amorphous InGaZnO4, Ga atom (bonded to 4 O; 3.01 Å from the defect) at an O vacancy (charge +2; the missing O was bonded to 2 In and 2 Zn; nearest metals Zn at 2.2 Å, In at 2.4 Å, In at 2.4 Å, Ga at 3.0 Å and Zn at 3.5 Å) by DFT-r2SCAN (remark: such values missed their lab check; a learned potential made the glass; includes a lasting rearrangement of the glass) => ⁷¹Ga quadrupolar coupling constant C_Q -11.4 MHz, η (EFG) 0.41